DFT results

We ran r2SCAN+SOC on a neutral Al vacancy defect (v$_{Al}$) in HfTiInAl (P4mm) (32-atom cell, μ$_i$ = μ$_i$(pure element)) (remark: doubtful: it includes the strain energy of another functional's geometry) and found that its formation energy is 3.24 eV.
We ran BEEF-vdW on a neutral Sc vacancy defect (v$_{Sc}$) in ScZnGaAl (Pmmm) (32-atom cell, μ$_i$ = μ$_i$(pure element)) (remark: doubtful: it includes the strain energy of another functional's geometry) and found that its formation energy is 2.48 eV.
We ran v2-sregTM on Cd substituting for Ga in Ca2InGaN2 (P4mm) (1 in 4) (remark: doubtful) and found that its electronic density of states near the Fermi level (within about 0.4 eV) is 0.183 states/eV per atom.
When Sn-site Ge (Ge$_{Sn}$) in La$_2$Pt$_3$Al$_4$Sn (P-4m2) (1/4 substitution) is calculated with r2SCAN, the a-axis length is 4.378 Å, the unit-cell edge length c is 10.55 Å, the mean distance between the dopant and its 4 nearest neighbours is 2.566 Å and the volumetric strain based on volume per atom is -0.858 %.